First-principles data

orthorhombic H6 N1 O2 P1 in Cmme, no. 67 by GGA-PBE → computed band gap Eg 5.18 eV